DFT results

With HSE06 hybrid DFT, we obtain for Pt$_{i}$ diffusion in α-quartz GeO$_{2}$ in No. 152 (path: the lowest for long-range travel along one line, charge +2) (remark: a rival form or path lies close; not checked against measurements) a ΔV$_{m}$ (> 0 if the migration barrier rises under compression) of 12.4 Å3, a slope of migration energy vs. tensile biaxial strain in the (001) plane of -51 meV/%, a smallest signed change in migration barrier per unit tensile strain over all orientations, uniaxial stress along [100] of -29 meV/% and a maximum strain derivative of the migration barrier over orientations, uniaxial stress along [100] (tensile strain positive) of 0 meV/%. Calculations on Br$_{i}$ diffusion in HfSiO$_{4}$ in No. 141 (path: the lowest for long-range travel along one line, charge +1) with HSE06 hybrid DFT (remark: a rival form or path lies close; not checked against measurements) yield a ΔV$_{m}$ (> 0 if the migration barrier rises under compression) of 3.6 Å3, a slope of migration energy vs. tensile biaxial strain in the (001) plane of -134 meV/%, a smallest signed change in migration barrier per unit tensile strain over all orientations, uniaxial stress along [100] of -202 meV/% and a maximum strain derivative of the migration barrier over orientations, uniaxial stress along [100] (tensile strain positive) of 75 meV/%.